DFT results

| formula | case | method | remark | result |
|---|---|---|---|---|
| a-Ga-Zn-O (cation ratio Ga:Zn = 5:1) | O atom (bonded to 3 Ga; 3.11 Å from the defect) at an O vacancy holding one H (charge +1; as H on metal; the missing O was bonded to 3 Ga; nearest metals Ga at 1.8 Å, Ga at 2.1 Å, Ga at 2.9 Å, Ga at 3.1 Å and Ga at 3.7 Å) | HSE06 on r2SCAN geometries | such values missed their lab check; a learned potential made the glass; includes a lasting rearrangement of the glass | ¹⁷O quadrupole coupling C_Q (eQV_zz/h) 5.31 MHz |
| a-In-Ga-O (cation ratio In:Ga = 3:1) | O atom (bonded to 2 In and 1 Ga; to 1 In and 2 Ga without the defect; 2.52 Å from the defect) at interstitial H (charge -1; as H on metal; nearest metals Ga at 1.6 Å, In at 2.3 Å, In at 3.0 Å, Ga at 3.4 Å and In at 3.5 Å) | DFT-r2SCAN | such values missed their lab check; a learned potential made the glass; usually not the lowest form at this charge; includes a lasting rearrangement of the glass | ¹⁷O quadrupole coupling C_Q (eQV_zz/h) 4.93 MHz; EFG asymmetry parameter η 0.89 |